First-principles data

With r2SCAN ΔSCF, we obtain for an O atom (neighbours Ga at 1.88 Å (which has 4 O), Zn at 2.02 Å (4 O), Zn at 2.07 Å (4 O), In at 2.35 Å (5 O); 2.53 Å from the defect) at interstitial H (charge -1; as H on metal; nearest metals Zn at 1.6 Å, In at 1.8 Å, Ga at 2.5 Å, Zn at 3.0 Å and In at 3.2 Å) in a-InGaZnO<sub>4</sub> obtained at a quenching rate of 270 K ps⁻¹ (remark: not checked against measurements; a learned potential made the glass; usually not the lowest form at this charge; without the cell's charged background, about 0.2 eV higher per unit of positive charge) an O 1s core-level shift (CLS) from the mean O binding energy in the pristine film of 0.23 eV.
Calculations on H2 adsorbed on a full inhibitor layer of (diethylamino)trimethylsilane (bound by SiMe3(NEt2) + H* → SiC3H9* + C4H11N; 2.8 per nm²) on amorphous SiO2 with 4.1 OH per nm² (1.45 nm² cell) with transition-state theory on optB88-vdW//r2SCAN+rVV10 (remark: r2SCAN+rVV10 missed its lab check on layers' densities and losses; one patch of a glass that a learned potential made; the slab has a lower form) yield a log10(k<sub>des</sub>/s⁻¹) for molecular desorption at 150 °C of 11.5, a log10(k<sub>des</sub>/s⁻¹) for molecular desorption at 250 °C of 11.5, a log10(k<sub>des</sub>/s⁻¹) for molecular desorption at 350 °C of 11.4 and a log10(k<sub>des</sub>/s⁻¹) for molecular desorption at 450 °C of 11.3.